{"formula": "A15 Mo3Sn", "sg": "Pm-3n", "xc": "DFT (r2SCAN)", "remark": "not checked against measurements", "ballistic-limit conductance per cross-sectional area, current crossing the (001) plane [×10¹⁵ S/m²]": 0.774, "ballistic-limit conductance per cross-sectional area, current crossing the (110) plane [×10¹⁵ S/m²]": 0.755, "ballistic-limit conductance per cross-sectional area, current crossing the (111) plane [×10¹⁵ S/m²]": 0.754, "mean ballistic G/A, averaged over all planes [×10¹⁵ S/m²]": 0.762}
{"formula": "NiSb2", "sg": "Pnnm", "case": "r2SCAN structure, axes c < a < b", "xc": "LAK", "ballistic-limit conductance per cross-sectional area, current crossing the (111) plane [×10¹⁵ S/m²]": 0.491}
{"formula": "Mg3Ir", "sg": "P63cm, #185", "case": "crystal structure from r2SCAN", "xc": "LAK", "ballistic-limit conductance per cross-sectional area, current crossing the (0001) plane [×10¹⁵ S/m²]": 0.417, "ballistic-limit conductance per cross-sectional area, current crossing the (10-10) plane [×10¹⁵ S/m²]": 0.407, "ballistic-limit conductance per cross-sectional area, current crossing the (11-20) plane [×10¹⁵ S/m²]": 0.411, "ballistic-limit conductance per cross-sectional area, current crossing the (10-11) plane [×10¹⁵ S/m²]": 0.452}
{"formula": "La7Rh3", "sg": "P63mc, #186", "case": "crystal structure from r2SCAN", "xc": "DFT (r2SCAN)", "ballistic-limit conductance per cross-sectional area, current crossing the (0001) plane [×10¹⁵ S/m²]": 0.299, "ballistic-limit conductance per cross-sectional area, current crossing the (10-10) plane [×10¹⁵ S/m²]": 0.234, "ballistic-limit conductance per cross-sectional area, current crossing the (11-20) plane [×10¹⁵ S/m²]": 0.236, "ballistic-limit conductance per cross-sectional area, current crossing the (10-11) plane [×10¹⁵ S/m²]": 0.285}
{"formula": "Zr4CuP", "sg": "P4/mcc", "case": "r2SCAN structure", "xc": "DFT (PBEsol)", "ballistic-limit conductance per cross-sectional area, current crossing the (001) plane [×10¹⁵ S/m²]": 0.535, "ballistic-limit conductance per cross-sectional area, current crossing the (100) plane [×10¹⁵ S/m²]": 0.388, "ballistic-limit conductance per cross-sectional area, current crossing the (110) plane [×10¹⁵ S/m²]": 0.397, "ballistic-limit conductance per cross-sectional area, current crossing the (101) plane [×10¹⁵ S/m²]": 0.499, "ballistic-limit conductance per cross-sectional area, current crossing the (111) plane [×10¹⁵ S/m²]": 0.482}
{"formula": "Cu2HfIn", "sg": "Fm-3m, #225", "case": "crystal structure from r2SCAN", "xc": "DFT (PBEsol)", "ballistic-limit conductance per cross-sectional area, current crossing the (001) plane [×10¹⁵ S/m²]": 0.567, "ballistic-limit conductance per cross-sectional area, current crossing the (110) plane [×10¹⁵ S/m²]": 0.600, "ballistic-limit conductance per cross-sectional area, current crossing the (111) plane [×10¹⁵ S/m²]": 0.636}
{"formula": "LaNiSi2", "sg": "Cmcm, #63", "case": "r²SCAN geometry, c < a < b setting", "xc": "DFT (PBEsol)", "ballistic-limit conductance per cross-sectional area, current crossing the (001) plane [×10¹⁵ S/m²]": 0.590, "ballistic-limit conductance per cross-sectional area, current crossing the (100) plane [×10¹⁵ S/m²]": 0.526, "ballistic-limit conductance per cross-sectional area, current crossing the (010) plane [×10¹⁵ S/m²]": 0.363, "ballistic-limit conductance per cross-sectional area, current crossing the (110) plane [×10¹⁵ S/m²]": 0.521, "ballistic-limit conductance per cross-sectional area, current crossing the (101) plane [×10¹⁵ S/m²]": 0.550, "ballistic-limit conductance per cross-sectional area, current crossing the (011) plane [×10¹⁵ S/m²]": 0.581}
{"formula": "Ni2SbTe2", "sg": "P63/mmc, #194", "case": "crystal structure from r2SCAN", "xc": "DFT (PBEsol)", "remark": "without dispersion, so weakly bound layers or chains may lie too far apart", "ballistic-limit conductance per cross-sectional area, current crossing the (0001) plane [×10¹⁵ S/m²]": 0.241, "ballistic-limit conductance per cross-sectional area, current crossing the (10-10) plane [×10¹⁵ S/m²]": 0.474, "ballistic-limit conductance per cross-sectional area, current crossing the (11-20) plane [×10¹⁵ S/m²]": 0.469, "ballistic-limit conductance per cross-sectional area, current crossing the (10-11) plane [×10¹⁵ S/m²]": 0.468}
{"formula": "Ta5Ge3B", "sg": "P63/mcm, #193", "case": "crystal structure from r2SCAN", "xc": "LAK", "ballistic-limit conductance per cross-sectional area, current crossing the (0001) plane [×10¹⁵ S/m²]": 0.554, "ballistic-limit conductance per cross-sectional area, current crossing the (10-10) plane [×10¹⁵ S/m²]": 0.410, "ballistic-limit conductance per cross-sectional area, current crossing the (11-20) plane [×10¹⁵ S/m²]": 0.414, "ballistic-limit conductance per cross-sectional area, current crossing the (10-11) plane [×10¹⁵ S/m²]": 0.495}
{"formula": "Rh5Ga2As", "sg": "Pbam, #55", "case": "r²SCAN geometry, c < a < b setting", "xc": "DFT (PBEsol)", "ballistic-limit conductance per cross-sectional area, current crossing the (111) plane [×10¹⁵ S/m²]": 0.448}
{"formula": "RhGa3", "sg": "P42/mnm", "case": "r2SCAN structure", "xc": "DFT (PBEsol)", "ballistic-limit conductance per cross-sectional area, current crossing the (001) plane [×10¹⁵ S/m²]": 0.181, "ballistic-limit conductance per cross-sectional area, current crossing the (100) plane [×10¹⁵ S/m²]": 0.114, "ballistic-limit conductance per cross-sectional area, current crossing the (110) plane [×10¹⁵ S/m²]": 0.116, "ballistic-limit conductance per cross-sectional area, current crossing the (101) plane [×10¹⁵ S/m²]": 0.151, "ballistic-limit conductance per cross-sectional area, current crossing the (111) plane [×10¹⁵ S/m²]": 0.142}
{"formula": "CoSn-type NiIn", "xc": "LAK", "remark": "not checked against measurements", "ballistic-limit conductance per cross-sectional area, current crossing the (0001) plane [×10¹⁵ S/m²]": 0.904, "ballistic-limit conductance per cross-sectional area, current crossing the (10-10) plane [×10¹⁵ S/m²]": 0.300, "ballistic-limit conductance per cross-sectional area, current crossing the (11-20) plane [×10¹⁵ S/m²]": 0.300, "ballistic-limit conductance per cross-sectional area, current crossing the (10-11) plane [×10¹⁵ S/m²]": 0.696, "mean ballistic G/A, averaged over all planes [×10¹⁵ S/m²]": 0.547}
{"formula": "TaNiAs", "sg": "Pnma, #62", "case": "r2SCAN-optimized geometry with lattice parameters b < a < c", "xc": "r2SCAN + SOC", "ballistic-limit conductance per cross-sectional area, current crossing the (111) plane [×10¹⁵ S/m²]": 0.0916}
{"formula": "Y2ReC2", "sg": "Pnma, #62", "case": "r2SCAN-optimized geometry with lattice parameters b < a < c", "xc": "r2SCAN + SOC", "ballistic-limit conductance per cross-sectional area, current crossing the (001) plane [×10¹⁵ S/m²]": 0.214, "ballistic-limit conductance per cross-sectional area, current crossing the (100) plane [×10¹⁵ S/m²]": 0.308, "ballistic-limit conductance per cross-sectional area, current crossing the (010) plane [×10¹⁵ S/m²]": 0.222, "ballistic-limit conductance per cross-sectional area, current crossing the (110) plane [×10¹⁵ S/m²]": 0.281, "ballistic-limit conductance per cross-sectional area, current crossing the (101) plane [×10¹⁵ S/m²]": 0.275, "ballistic-limit conductance per cross-sectional area, current crossing the (011) plane [×10¹⁵ S/m²]": 0.248}
{"formula": "cubic Laves phase Al2Lu", "sg": "Fd-3m, #227", "xc": "DFT (PBEsol)", "remark": "not checked against measurements", "ballistic-limit conductance per cross-sectional area, current crossing the (001) plane [×10¹⁵ S/m²]": 0.525, "ballistic-limit conductance per cross-sectional area, current crossing the (110) plane [×10¹⁵ S/m²]": 0.542, "ballistic-limit conductance per cross-sectional area, current crossing the (111) plane [×10¹⁵ S/m²]": 0.550, "mean ballistic G/A, averaged over all planes [×10¹⁵ S/m²]": 0.539}
{"formula": "Li2Ca", "sg": "Fd-3m", "case": "r2SCAN structure", "xc": "DFT (r2SCAN)", "ballistic-limit conductance per cross-sectional area, current crossing the (001) plane [×10¹⁵ S/m²]": 0.676, "ballistic-limit conductance per cross-sectional area, current crossing the (110) plane [×10¹⁵ S/m²]": 0.678, "ballistic-limit conductance per cross-sectional area, current crossing the (111) plane [×10¹⁵ S/m²]": 0.663}
{"formula": "YPdZn", "sg": "P-62m, #189", "case": "crystal structure from r2SCAN", "xc": "DFT (PBEsol)", "ballistic-limit conductance per cross-sectional area, current crossing the (0001) plane [×10¹⁵ S/m²]": 0.654, "ballistic-limit conductance per cross-sectional area, current crossing the (10-10) plane [×10¹⁵ S/m²]": 0.422, "ballistic-limit conductance per cross-sectional area, current crossing the (11-20) plane [×10¹⁵ S/m²]": 0.416, "ballistic-limit conductance per cross-sectional area, current crossing the (10-11) plane [×10¹⁵ S/m²]": 0.639}
{"formula": "L12 VRh3", "case": "crystal structure from r2SCAN", "xc": "hybrid DFT (HSE06)", "ballistic-limit conductance per cross-sectional area, current crossing the (001) plane [×10¹⁵ S/m²]": 0.766, "ballistic-limit conductance per cross-sectional area, current crossing the (110) plane [×10¹⁵ S/m²]": 0.720, "ballistic-limit conductance per cross-sectional area, current crossing the (111) plane [×10¹⁵ S/m²]": 0.730}
{"formula": "spinel CuIr2S4", "case": "crystal structure from r2SCAN", "xc": "DFT (r2SCAN)", "ballistic-limit conductance per cross-sectional area, current crossing the (001) plane [×10¹⁵ S/m²]": 0.297, "ballistic-limit conductance per cross-sectional area, current crossing the (110) plane [×10¹⁵ S/m²]": 0.306, "ballistic-limit conductance per cross-sectional area, current crossing the (111) plane [×10¹⁵ S/m²]": 0.296}
{"formula": "LaNi4B", "sg": "P6/mmm, #191", "case": "crystal structure from r2SCAN", "xc": "LAK", "ballistic-limit conductance per cross-sectional area, current crossing the (0001) plane [×10¹⁵ S/m²]": 0.658, "ballistic-limit conductance per cross-sectional area, current crossing the (10-10) plane [×10¹⁵ S/m²]": 0.296, "ballistic-limit conductance per cross-sectional area, current crossing the (11-20) plane [×10¹⁵ S/m²]": 0.296, "ballistic-limit conductance per cross-sectional area, current crossing the (10-11) plane [×10¹⁵ S/m²]": 0.445}
{"formula": "HfOs2", "sg": "P63/mmc", "case": "r2SCAN structure", "xc": "DFT (r2SCAN)", "ballistic-limit conductance per cross-sectional area, current crossing the (0001) plane [×10¹⁵ S/m²]": 0.580, "ballistic-limit conductance per cross-sectional area, current crossing the (10-10) plane [×10¹⁵ S/m²]": 0.389, "ballistic-limit conductance per cross-sectional area, current crossing the (11-20) plane [×10¹⁵ S/m²]": 0.393, "ballistic-limit conductance per cross-sectional area, current crossing the (10-11) plane [×10¹⁵ S/m²]": 0.453}
{"formula": "HfAu3", "sg": "Pmmn", "case": "r2SCAN structure, axes a < c < b", "xc": "hybrid DFT (HSE06)", "ballistic-limit conductance per cross-sectional area, current crossing the (001) plane [×10¹⁵ S/m²]": 0.346, "ballistic-limit conductance per cross-sectional area, current crossing the (100) plane [×10¹⁵ S/m²]": 0.475, "ballistic-limit conductance per cross-sectional area, current crossing the (010) plane [×10¹⁵ S/m²]": 0.678, "ballistic-limit conductance per cross-sectional area, current crossing the (110) plane [×10¹⁵ S/m²]": 0.535, "ballistic-limit conductance per cross-sectional area, current crossing the (101) plane [×10¹⁵ S/m²]": 0.445, "ballistic-limit conductance per cross-sectional area, current crossing the (011) plane [×10¹⁵ S/m²]": 0.529}
{"formula": "HfCu2P2", "sg": "P-3m1, #164", "case": "crystal structure from r2SCAN", "xc": "DFT (r2SCAN)", "ballistic-limit conductance per cross-sectional area, current crossing the (0001) plane [×10¹⁵ S/m²]": 0.186, "ballistic-limit conductance per cross-sectional area, current crossing the (10-10) plane [×10¹⁵ S/m²]": 0.147, "ballistic-limit conductance per cross-sectional area, current crossing the (11-20) plane [×10¹⁵ S/m²]": 0.143, "ballistic-limit conductance per cross-sectional area, current crossing the (10-11) plane [×10¹⁵ S/m²]": 0.154}
{"formula": "TaSn2", "sg": "Fddd, #70", "case": "r2SCAN-relaxed structure, a < b < c", "xc": "r2SCAN + SOC", "ballistic-limit conductance per cross-sectional area, current crossing the (111) plane [×10¹⁵ S/m²]": 0.382}